Computed values

* tetragonal Ni2CoW (I4/mmm), Cu_Ni, 1 out of 18: DFT-PBEsol electronic density of states near the Fermi level (within about 0.4 eV) 0.861 states/eV per atom
* trigonal AlIn5N4P2 (P3m1), Zn_In (site 5 of 5), x_Zn = 5%: DFT-PBEsol electronic density of states near the Fermi level (within about 0.4 eV) 0.101 states/eV per atom
* orthorhombic Ni2Co2Pt4Mn (Immm): DFT (r2SCAN) electronic density of states near the Fermi level (within about 0.4 eV) 0.825 states/eV per atom, electron spin polarization in an energy window around E_F -39.70 %, maximum local spin moment 3.819 μ_B, ΔE_mix vs. I4/mmm MnPt4Ni4 and I4/mmm MnPt4Co4 -4.213 meV atom⁻¹
* hexagonal IrTa3Zr2 (P6_3/mmc): hybrid DFT (HSE06) electronic density of states near the Fermi level (within about 0.4 eV) 0.476 states/eV per atom
* orthorhombic Zn4Cu3Pt (Pmma): DFT-PBEsol electronic density of states near the Fermi level (within about 0.4 eV) 0.294 states/eV per atom
* monoclinic ZrSe2 (zirconium diselenide) (C2/m): hybrid DFT (HSE06) electronic density of states near the Fermi level (within about 0.4 eV) 0.189 states/eV per atom
* monoclinic Zn10AuPt4 (C2/m), Au_Pt^{0} (site 2 of 2), 45-atom simulation cell: DFT (r2SCAN) electronic density of states near the Fermi level (within about 0.4 eV) 0.313 states/eV per atom
* hexagonal Ir2Ti3Ge3 (P-62m), Vac_Ge^{0}, 24-atom simulation cell: DFT (r2SCAN) (remark: doubtful: the average over energy may be far from the value at the Fermi level itself, and can even change the other way) electronic density of states near the Fermi level (within about 0.4 eV) 0.633 states/eV per atom
* cubic IrFeV6 (Pm-3): r²SCAN+rVV10 electronic density of states near the Fermi level (within about 0.4 eV) 0.707 states/eV per atom
* B2 RuV (Pm-3m): DFT (LDA) electronic density of states near the Fermi level (within about 0.4 eV) 1.573 states/eV per atom
* D011 nickel trialuminide, Fe_Al (3-fold site), x_Fe = 4.17%: DFT-PBEsol electronic density of states near the Fermi level (within about 0.4 eV) 0.368 states/eV per atom, electron spin polarization in an energy window around E_F -9.81 %, total spin magnetic moment of the cell 1.589 μ_B, maximum local spin moment 1.696 μ_B
* cubic Cu4RhNb (F-43m), Mo_Nb, 1 out of 4: r²SCAN-L electronic density of states near the Fermi level (within about 0.4 eV) 0.503 states/eV per atom
* trigonal Sn2AuZr6 (P31m): DFT (LDA) electronic density of states near the Fermi level (within about 0.4 eV) 1.033 states/eV per atom
* hexagonal In3AgZr5 (P6_3/mcm), In_Ag^{0}, 36-atom simulation cell: hybrid DFT (HSE06) electronic density of states near the Fermi level (within about 0.4 eV) 0.688 states/eV per atom
* L12 Pt3Ag (Pm-3m): BEEF-vdW electronic density of states near the Fermi level (within about 0.4 eV) 0.869 states/eV per atom
* tetragonal Au2NpSi2 (I4/mmm), Vac_Si^{0}, 25-atom simulation cell: DFT (r2SCAN) electronic density of states near the Fermi level (within about 0.4 eV) 0.423 states/eV per atom, electron spin polarization in an energy window around E_F 29.96 %, total spin magnetic moment of the cell 19.62 μ_B, maximum local spin moment 3.812 μ_B
* HfZr2Ti4N7 (R3m), B substituting for N (site 7 of 7), 14.3% B: r²SCAN+SOC electronic density of states near the Fermi level (within about 0.4 eV) 0.358 states/eV per atom
* tetragonal Au2Pd9Cr (P4/mmm): MS-B86bl (remark: not the ground state) electronic density of states near the Fermi level (within about 0.4 eV) 1.180 states/eV per atom, electron spin polarization in an energy window around E_F 16.71 %, maximum local spin moment 3.091 μ_B
* Nb6SnPb (Pm-3): DFT-PBEsol electronic density of states near the Fermi level (within about 0.4 eV) 1.165 states/eV per atom, highest phonon frequency at q = 0 for the cell used in the calculation 202.1 cm⁻¹, ΔE_mix vs. Pm-3n Nb3Sn and Pm-3n Nb3Pb -1.803 meV atom⁻¹
* cubic Ga3RuTb (Pm-3m), O_i^{0}, 30-atom simulation cell: DFT-PBEsol electronic density of states near the Fermi level (within about 0.4 eV) 1.258 states/eV per atom, electron spin polarization in an energy window around E_F -66.73 %, total spin magnetic moment of the cell 35.52 μ_B, maximum local spin moment 5.903 μ_B
* Sc2C (P-3m1): r²SCAN+rVV10 electronic density of states near the Fermi level (within about 0.4 eV) 0.726 states/eV per atom
* CuAl2-type In2Ag, Ni_In, 1 out of 16: hybrid DFT (HSE06) electronic density of states near the Fermi level (within about 0.4 eV) 0.350 states/eV per atom
* monoclinic GaCoZr2 (P2_1/m), Mo_Zr (16-fold site), 1 out of 16: DFT (r2SCAN) (remark: doubtful: the average over energy may be far from the value at the Fermi level itself, and can even change the other way) electronic density of states near the Fermi level (within about 0.4 eV) 0.758 states/eV per atom
* HfTiP (P31m), Sc substituting for Hf, 1 in 9: hybrid DFT (HSE06) electronic density of states near the Fermi level (within about 0.4 eV) 0.517 states/eV per atom
* C15 ZrCo2 (Fd-3m), Hf substituting for Zr, 1 in 8: optB88-vdW electronic density of states near the Fermi level (within about 0.4 eV) 1.255 states/eV per atom
* monoclinic Al3Cu8Ni (C2), Li_Cu (site 5 of 5), 1 out of 32: DFT (r2SCAN) electronic density of states near the Fermi level (within about 0.4 eV) 0.337 states/eV per atom
* Mg2HfZrSb4 (P2/m): DFT (r2SCAN) electronic density of states near the Fermi level (within about 0.4 eV) 0.274 states/eV per atom
* orthorhombic PtCaGe (Imm2), Al_Pt, 1 out of 8: r²SCAN+SOC electronic density of states near the Fermi level (within about 0.4 eV) 0.290 states/eV per atom
* monoclinic Al8Ni4Pt2IrCu (C2/m): DFT-PBEsol electronic density of states near the Fermi level (within about 0.4 eV) 0.409 states/eV per atom, ΔE_mix vs. R-3m IrPtNi2Al4 and R-3m CuPtNi2Al4 1.343 meV atom⁻¹
* tetragonal Al4Ga2PdLa (P4/mmm): TPSS electronic density of states near the Fermi level (within about 0.4 eV) 0.241 states/eV per atom
* hexagonal Cu2Pd6Ge (P-62m), O_i^{0}, 27-atom simulation cell: vdW-DF2 electronic density of states near the Fermi level (within about 0.4 eV) 0.590 states/eV per atom
* hexagonal Co3Ti5 (P6_3/mcm): r²SCAN+rVV10 electronic density of states near the Fermi level (within about 0.4 eV) 1.050 states/eV per atom